We ran PET-OMat-S (machine-learned potential) on SnZn2Sb2Te6 [R3m] (remark: doubtful: it includes the strain energy of another functional's geometry) and found that its formation enthalpy is -0.18 eV/atom.